{"formula": "SiO2", "sg": "P6322", "xc": "HSE06", "heat of formation [eV/atom]": -2.93, "observed": "SiO2 (α-quartz): formation enthalpy -910.7 kJ/mol (298 K, assessed for consistency with phase equilibria)"}